Calculated properties

1. Zn₂SO (Cm), sheared by +3% between the [001] and [100] axes: GGA-PBEsol average electron effective mass 0.16 m_0
2. PbTeO₃ (P2₁/m), +2% uniaxial deformation along [010]: r²SCAN+rVV10 average electron effective mass 1.89 m_0
3. Ti₂ZrBa₃O₉ (Amm2), -1% isotropic strain within the (001) plane: r²SCAN average electron effective mass 0.70 m_0
4. AsF5 (P63/mmc): optB88-vdW average electron effective mass 0.82 m_0
5. rhombohedral TiBaO₃ (R3m), -0.8% uniaxial deformation along [0001]: GLLB-SC average electron effective mass 1.19 m_0; vs measured: TiBaO3 (P4mm): electron mass 6.5 m_e (n-type)
6. PbCdO₂ (P4mm): r²SCAN+rVV10 average electron effective mass 0.60 m_0
7. Ge₂SiN₄ (Pm), +2% uniaxial deformation along [010], cell otherwise fixed: DFT-LDA average electron effective mass 0.34 m_0
8. SnTi₂Ba₃O₉ (Cmmm): r²SCAN average electron effective mass 2.18 m_0
9. InGaSTe (Pmn21): revPBE+D3(BJ) average electron effective mass 0.25 m_0
10. AlB₃As₄ (P-43m), -4.5% (001) biaxial strain, out-of-plane dimension fixed: GGA-PBEsol average electron effective mass 0.30 m_0
11. Ge₃Si₇ (Imm2): rVV10 average electron effective mass 0.25 m_0
12. SnSr₂S₄ (Ama2), -2% uniaxial deformation along [100]: GGA-PBEsol average electron effective mass 0.41 m_0